Simulation summary

bare monoclinic HfO2(001), surface Hf atom (bonded to 5 O, and to F of the adsorbate; 0.8 Å below the adsorbate-free surface's top heavy atom) beside intact adsorbed XeF2, coverage 0.95 per nm² / PBEsol ΔSCF on r²SCAN+rVV10 geometries (remark: its lab check passed, but had no case like this; the surface is metastable, as it has a lower form; at best metastable, as a reacted form is lower; less sure for a transition metal in a compound) / core-level Hf 4f7/2 binding-energy shift (relative to the substrate's own line) 0.17 eV